Simulation summary

Calculations on the (100) surface plane of Sc-In compound Sc2In3 [P4/m] (3.5 Å film) with HSE06 yield a work function Φ of 3.81 eV.